First-principles data

At the DFT (LDA) level, hexagonal Ni1 Ti3 [No. 194] (remark: doubtful: it includes the strain energy of another functional's geometry) shows a mixing energy relative to Ti and Ni in the P63/mmc structure of -105.9 meV atom⁻¹.